DFT results

With DD-PBE0 on HSE06 geometries, we obtain for a vacancy on the gallium sublattice in GaN (charge -1, spin 1, about Cs symmetry, nucleus: Ga with 4 N at 1.87 to 2.01 Å, 4.68 Å from the atom with the most spin) (remark: the isotropic part lacks core polarization) a gallium-69 contact hyperfine constant of -6.81 MHz and a dipolar hyperfine coupling T(⁶⁹Ga) (A∥ = A_iso + 2T) of 0.57 MHz.
With PBEsol on HSE06 geometries, we obtain for manganese incorporated on the gallium sublattice in InGaZnO4 (space group P2/m, no. 10) (Ga and Zn ordered in rows, charge 0, spin 2, about Cs symmetry, nucleus: Ga with 5 O at 1.90 to 2.08 Å, 3.03 Å from the atom with the most spin) (remark: the isotropic part lacks core polarization) a gallium-69 contact hyperfine constant of 24.0 MHz and a dipolar hyperfine coupling T(⁶⁹Ga) (A∥ = A_iso + 2T) of 1.03 MHz.
Calculations on Cu on Ga's site in beta-Ga2O3 (space group C2/m) (charge -1, spin 1/2, on the Ga site with 6 O at a mean 2.00 Å, about C1 symmetry, nucleus: Ga with 4 O at 1.82 to 1.88 Å, 3.32 Å from the atom with the most spin, mean of 2 alike) with hybrid DFT (HSE06) (remark: the isotropic part lacks core polarization) yield a gallium-69 contact hyperfine constant of 12.4 MHz and a dipolar hyperfine coupling T(⁶⁹Ga) (A∥ = A_iso + 2T) of 1.54 MHz.